We ran PBEsol on NaLaIn2Cl6 (R3) and found that its bulk modulus is 16 GPa.
When BaCu2In (Pmma) is calculated with AM05, the density of states within about 0.4 eV of the Fermi level is 0.572 states/eV per atom.
We ran PBEsol on TiRu2Ni (P4/mmm) and found that its lowest optical phonon at the zone centre (negative if imaginary) is 147.9 cm⁻¹.
We ran PBEsol on BAl4As4Sb (I-4m2) and found that its bulk modulus is 74 GPa.